Calculated properties

When the complex formed by hydrogen in an interstitial position and a substitutional phosphorus impurity at the silicon site in alpha-quartz SiO$_2$ (charge -1, spin 1/2, about C1 symmetry, nucleus: Si with 4 O at 1.59 to 1.63 Å, 2.97 Å from the atom with the most spin) is calculated with HSE06 (remark: this charge is never the stable one; the isotropic part lacks core polarization), the weakest principal silicon-29 hyperfine coupling is -11.1 MHz, the middle principal silicon-29 HFC value by magnitude is -11.8 MHz and the largest-magnitude principal value of the ²⁹Si hyperfine tensor is -16.2 MHz. When the complex formed by hydrogen in an interstitial position and a substitutional oxygen impurity at the carbon site in 4H-SiC (4H polytype, charge 0, spin 1/2, on the quasi-cubic site of C, about C1 symmetry, nucleus: Si with 4 C at 1.88 to 1.89 Å, 3.05 Å from the atom with the most spin) is calculated with HSE06 (remark: this charge is never the stable one; rough, as it's sensitive to the k-mesh; the isotropic part lacks core polarization), the weakest principal silicon-29 hyperfine coupling is -30.1 MHz, the middle principal silicon-29 HFC value by magnitude is -30.6 MHz and the largest-magnitude principal value of the ²⁹Si hyperfine tensor is -32.4 MHz.